Computed values

Q: What does Boltzmann equation in r²SCAN give for BaLa2ZnO5 (space group I4/mcm) (temperature: 300)?
A: The mean lattice thermal conductivity in r2SCAN at 300 K is 2.55 W/(m K), the lattice thermal conductivity in its worst direction at 300 K by the Boltzmann equation in r2SCAN is 2.42 W/(m K), the ratio of the best direction's lattice thermal conductivity to the worst's at 300 K by the Boltzmann equation in r2SCAN is 1.16, the mean width of the phonons, as a share of their frequency, at 300 K by the Boltzmann equation in r2SCAN is 3.5 % and the share of the lattice thermal conductivity that is tunnelling between modes at 300 K by the Boltzmann equation in r2SCAN is 18 %.